We ran r²SCAN on tetragonal PdIn2 in I4/mcm, no. 140 and found that its 4d-projected local density of states at the Fermi level per eV per palladium atom is 0.19, its 5s-projected local density of states at the Fermi level per eV per indium atom is 0.10 and its 5p-projected local density of states at the Fermi level per eV per indium atom is 0.35.
We ran r²SCAN+U on monoclinic Zn2CrTa2O8 in C2/c, no. 15 and found that its electron effective mass mn* (density of states) is 3.6 m₀, its effective conduction band density of states (300 K) is 1.7e+20 cm⁻³, its energy separation to the next conduction band of the same spin is 0.28 eV, its effective hole mass is 17 m₀, its mh* (DOS) is 11 m₀ and its effective valence band density of states (300 K) is 8.6e+20 cm⁻³.